Crystal, Symmetry, Method, Remark, Heat of formation [eV per atom]
Co5V4Mg, P4/mmm, MS0, doubtful: it includes the strain energy of another functional's geometry, -0.31